Calculated properties

Formula	Symmetry	Method	Result
platinum iridium silicide (PtIrSi)	F$\bar{4}$3m	WC	density of states within about 0.2 eV of the Fermi level 0.301 states/eV per atom; mean Fermi velocity 10.35 10⁵ m/s
Sr$_{3}$CdC$_{4}$N$_{8}$	R$\bar{3}$m	DD-r²SCANH	computed band gap 5.32 eV
PbCd$_{2}$SSe$_{2}$	P3m1	HSE06	computed band gap 0.92 eV
In-La-Pt compound InLaPt$_{4}$	F$\bar{4}$3m	PBEsol	volume 18.6 Å³ per atom